First-principles data

| formula | space group | case | method | density of electronic states g(E) within roughly 0.2 eV on either side of the Fermi level [states/eV per atom] | avg. Fermi velocity vF [10⁵ m/s] |
|---|---|---|---|---|---|
| ZrTaCN | R3m | - | LDA | 0.294 | 7.657 |
| orthorhombic AgAl | Cmmm, orthorhombic | at 2.5 GPa | GGA-PBEsol | 0.265 | 10.46 |